ZnMnO3 (space group R-3) by r²SCAN (remark: the magnetic order is undecided) -> largest atomic magnetic moment 2.52 Bohr magnetons, magnetisation μ$_{0M}$ 0.72 T, energy of the lowest non-ferromagnetic order relative to the ferromagnetic state 0.0 meV per magnetic atom
Sb$_{2}$O$_{5}$ (space group Pnma) by r²SCAN -> net spin moment 0.00 μB per atom
PtScP (space group P$\bar{6}$2m), (20$\bar{2}$1) surface plane by r²SCAN -> WF 3.82 eV
VCuO$_{3}$ (space group R3c) by r²SCANh -> computed bandgap 1.33 eV
α-V$_{2}$Zn$_{2}$O$_{7}$ (space group C2/c) by HSE -> computed bandgap 3.95 eV
MgSi2O5 (space group Pnna) by r²SCAN -> formation energy from the elements -3.00 eV/atom
Ti$_{5}$Si$_{4}$ (space group P4$_{1}$2$_{1}$2), (302) surface plane by r²SCAN -> specific surface energy 2.14 J/m²
Hg2Sb2O7 (space group Fd-3m) by r²SCAN -> mass per unit volume 8.94 g cm⁻³, formation energy with respect to competing phases -58 meV per atom, cohesive energy of the solid 3.53 eV/atom
Gd3Ir (space group Pnma) by r²SCAN+rVV10 -> formation energy from the elements -0.51 eV/atom
GeSiO4 (space group C2/c) by HSEsol -> computed bandgap 6.27 eV
FeN$_{2}$O$_{6}$ (space group C2/c), (001) surface plane by r²SCAN+U+rVV10 -> specific surface energy 0.30 J/m²
Pt$_{4}$IrCo$_{4}$ (space group Cmcm) by r²SCAN -> V/N 13.5 Å³/atom